Ba2AgO3 (Immm) was studied in r²SCAN, where its formation energy equals -2.0 eV/atom.